Simulation summary

Ca2 Co1 O4 in Cmce was studied in r²SCAN+U, where its crystal density equals 4.26 g/cc and its energy above the lowest-energy combination of other phases equals 50 meV/atom. Within r²SCAN+rVV10, Al1 Na1 S2 in Pna21 is found to have a volume of 22 Å³/atom.